r²SCAN gives the (001) surface of Sr8Ag (space group I4/mmm) (6.6 Å film) (remark: doubtful: the k-mesh, or the interpolation on it, may be too coarse) a workfunction of 2.6 eV.
r²SCAN gives SrMnPdAs2 (space group I-4m2) (remark: without LO-TO splitting) a highest optical phonon frequency at Γ of 216 cm-1.
rev-vdW-DF2 predicts that a (100)-oriented surface of intermetallic Ca2Ni2Zn (space group Immm) (4.1 Å thick) has a workfunction of 3.3 eV.
HSE06 gives W substituting for Ag (site 2 of 2) in silver tetrathioarsenate (space group Pmn2_1) (sublattice concentration 1/12) (remark: doubtful) a calculated largest eigenvalue gap in the neighborhood of the Fermi level of 0.931 eV.
MS-PBEl gives Fe substituting for Co in intermetallic Ta4RhCo (space group P4/mcc) (sublattice concentration 1/4) (remark: doubtful: it includes the strain energy of another functional's geometry) an energy of substitution of 0.4 eV.
HISS gives a (001)-oriented surface of intermetallic V11Fe (space group Immm) (12.4 Å thick) a DOS near EF (about ±0.2 eV) of 0.853 states/eV per atom.
LDA predicts that a neutral S-on-Se antisite defect in AgIn5S4Se4 (space group P-42m) (28-atom host supercell) has a calculated HOMO-LUMO gap of 0.193 eV.
GGA-PBEsol gives a (001)-oriented surface of Rb2VSe5 (rubidium vanadium selenide) (space group C2) (4.9 Å thick) (remark: not the ground state) an E_vac − E_CBM of 2.8 eV.